Simulation summary

thallium sulfide Tl<sub>3</sub>S<sub>2</sub> (Pm, No. 6), (102) slab
functional: r2SCAN+rVV10
surface energy: 0.37 J/m2

ZrAuIn intermetallic (F-43m, No. 216), (111) slab
functional: r2SCAN meta-GGA
remark: may be polar
surface energy: 1.47 J/m2

MgZnS2 (P-4m2), (113) surface
functional: r2SCAN meta-GGA
surface energy: 0.78 J/m2

Ti3NbAl2 (P-3m1), (11-21) surface
functional: DFT (PBEsol)
surface energy: 2.42 J/m2

HfCuSiAs (P4/nmm, No. 129), (001) slab
functional: r2SCAN meta-GGA
surface energy: 1.45 J/m2

C15b LaMgNi<sub>4</sub>, (211) slab, non-spin-polarized
functional: r2SCAN+rVV10
surface energy: 1.80 J/m2

MgBeSi<sub>2</sub>As<sub>4</sub> (I-4, No. 82), (103) slab
functional: r2SCAN meta-GGA
remark: may be polar
surface energy: 0.88 J/m2

Pd2PtCu (Cmmm), (110) surface
functional: r2SCAN meta-GGA
surface energy: 1.63 J/m2

stannite CuZn<sub>2</sub>InSe<sub>4</sub>, (101) slab
functional: r2SCAN meta-GGA
surface energy: 0.49 J/m2

BaPtIn<sub>2</sub> intermetallic (Cmcm, No. 63), (130) slab
functional: r2SCAN meta-GGA
surface energy: 0.68 J/m2

Re<sub>2</sub>Be intermetallic (I4/mcm, No. 140), (312) slab
functional: r2SCAN meta-GGA
surface energy: 3.78 J/m2

Ba<sub>3</sub>PdIn<sub>2</sub> intermetallic (Pnma, No. 62), (102) slab
functional: r2SCAN meta-GGA
surface energy: 0.44 J/m2

chalcopyrite-ordered Ga<sub>2</sub>SbAs, (211) slab
functional: r2SCAN meta-GGA
surface energy: 0.68 J/m2

CrGa<sub>4</sub> intermetallic (Pnnm, No. 58), (001) slab
functional: r2SCAN meta-GGA
surface energy: 0.85 J/m2

Ho<sub>2</sub>Fe<sub>3</sub>Al intermetallic (R-3m, No. 166), (0001) slab
functional: r2SCAN meta-GGA
surface energy: 1.63 J/m2

Ti<sub>2</sub>Sn intermetallic (P6<sub>3</sub>/mmc, No. 194), (10-12) slab
functional: r2SCAN meta-GGA
surface energy: 1.64 J/m2